tetragonal Sr5Se4Te [I4/m], (001) face, 12.6 Å film; PBEsol; surface energy: 0.4 J/m²
tetragonal Sc2Ti2Ge2N [I4/mmm], (100) face, 10.0 Å film; HSE06 (remark: doubtful: it includes the strain energy of another functional's geometry); surface energy: 1.7 J/m²
monoclinic RbCuO2 [C2/c], (100) face, 6.4 Å film; PBEsol+U+D3 (remark: doubtful: it includes the strain energy of another functional's geometry); surface energy: 0.4 J/m²
hexagonal MgCdZnSe3 [P6_3mc], (10-10) face, 3.6 Å film; GAM (remark: doubtful: it includes the strain energy of another functional's geometry); surface energy: 0.2 J/m²
Cu3Sn [I4/mmm], (100) surface, 7.7 Å film; PBEsol; surface energy: 1.2 J/m²
tetragonal PbSn4S5 [I4], (100) face, 13.7 Å film; AM05 (remark: doubtful: it includes the strain energy of another functional's geometry); surface energy: 0.3 J/m²
YCu4 [I4/mmm], (001) surface, 6.7 Å film; r²SCAN; surface energy: 1.3 J/m²
tetragonal HfZr2CN2 [I4/mmm], (110) face, 9.1 Å film; MS-B86bl (remark: doubtful: it includes the strain energy of another functional's geometry); surface energy: 1.4 J/m²
tetragonal Ti4TaAl5 [P4/mmm], (101) face, 8.3 Å film; r²SCAN; surface energy: 2.2 J/m²
rhombohedral Pd2AuSi4 [R-3m], (10-11) face, 10.0 Å film; r2SCAN+SOC (remark: doubtful: it includes the strain energy of another functional's geometry); surface energy: 0.9 J/m²
cubic TiFeCoGa [F-43m], (110) face, 4.1 Å film; r²SCAN (remark: doubtful); surface energy: 2.1 J/m²
rhombohedral Cr2GaC [R3m], (11-20) face, 4.2 Å film; r²SCAN (remark: doubtful: it includes the strain energy of another functional's geometry); surface energy: 2.3 J/m²
trigonal Rh7Co2 [P-31m], (10-10) face, 7.9 Å film; SevenNet-l3i5 (machine-learned potential) (remark: not the ground state); surface energy: 1.9 J/m²
monoclinic Cu2ZrTe3 [C2/m], (001) face, 21.4 Å film; PET-OMAD-S (machine-learned potential); surface energy: 0.4 J/m²
hexagonal Ru2CoNi [P-6m2], (11-20) face, 7.8 Å film; r²SCAN (remark: doubtful: it includes the strain energy of another functional's geometry); surface energy: 2.8 J/m²
Pb5S3Se2 [I4/mmm], (110) surface, 9.0 Å film; PBEsol; surface energy: 0.3 J/m²
tetragonal SrZn2Ge2 [P4/nmm], (100) face, 6.5 Å film; LDA (remark: doubtful: it includes the strain energy of another functional's geometry); surface energy: 1.0 J/m²
tetragonal MgCN2 [I-42d], (110) face, 15.8 Å film; HSE06 (remark: doubtful: the cells may differ in a second way, such as a distortion that only some of them made, so their differences needn't come from the stated change); surface energy: 0.4 J/m²
hexagonal MgTi5 [P-6m2], (11-20) face, 5.8 Å film; HSE06 (remark: doubtful: it includes the strain energy of another functional's geometry); surface energy: 1.8 J/m²
rhombohedral CdZn4S2Te3 [R3m], (11-20) face, 8.3 Å film; r²SCAN; surface energy: 0.3 J/m²
orthorhombic Sc2Ag2Al [Cmmm], (110) face, 8.4 Å film; PBEsol; surface energy: 1.6 J/m²
tetragonal Pt3Ni [I4/mmm], (100) face, 3.8 Å film; PBEsol; surface energy: 2.3 J/m²
hexagonal Mg3Ir2PdIn3 [P-62m], (10-10) face, 6.6 Å film; PET-OMat-S (machine-learned potential); surface energy: 1.1 J/m²
monoclinic FeSbSe [P2_1/c], (010) face, 12.1 Å film; PBEsol; surface energy: 1.2 J/m²